crystal  symmetry  system  method  result
monoclinic HfO2  P21/c  Cu on Hf's site  HSE  ZPL position for hole capture by a center of charge -3 4.22 eV; relaxation energy E_rel (hole capture, initial charge -3) 1.26 eV; average phonon energy ⟨ħω⟩ for hole trapping at a defect of charge -3 59 meV; lower-bound Huang-Rhys factor for capture of a hole by the defect with charge -3 21.2; classical barrier ΔE_b for non-radiative hole capture in the -3 charge state 1.74 eV; peak photon energy emitted if hole capture by the -3 charge state is radiative 2.96 eV
BiS2  C2/m, no. 12  Br dopant on a S site (Br_S), 4i Wyckoff site with reduced coordinates (0.16, 0, 0.84)  r2SCAN+rVV10 with HSE06 band edges  luminescence band width at 300 K for capture of a hole by the defect with charge -1 0.38 eV